First-principles data

At the r2SCAN+rVV10 level, octafluorocyclobutane adsorbed on bare NiAl(110) (coverage 1.08 per nm², intact) shows a shortest adsorbate-surface F(ads)···Ni(surf) contact (non-bonded) of 3.36 angstrom.